According to LAK on r2SCAN geometries, an O atom (bonded to 1 In, 1 Ga and 1 Zn; 3.17 Å from the defect) at interstitial H (charge +1; as a hydroxyl; nearest metals Zn at 2.4 Å, Zn at 2.5 Å, In at 2.6 Å, In at 2.8 Å and Ga at 3.3 Å) in a-InGaZnO$_{4}$ (cooling rate 3 K/ps) (remark: such values missed their lab check; a learned potential made the glass) has a ¹⁷O quadrupolar coupling constant C_Q of -3.57 MHz.
At the LAK on r2SCAN geometries level, an O atom (bonded to 4 Zn; 3.27 Å from the defect) (the higher in coupling of 2 such) at an O vacancy (charge +2; the missing O was bonded to 4 Zn; nearest metals Zn at 1.9 Å, Zn at 2.3 Å, Zn at 2.3 Å, Zn at 2.6 Å and Zn at 3.1 Å) in amorphous In-Zn oxide (In:Zn = 1:5) (remark: such values missed their lab check; a learned potential made the glass) shows a ¹⁷O quadrupolar coupling constant C_Q of -1.45 MHz.